We ran WC on PdPtRh₂ in I4̄m2 (remark: doubtful: it includes the strain energy of another functional's geometry) and found that its energy of formation is 0.0 eV/atom.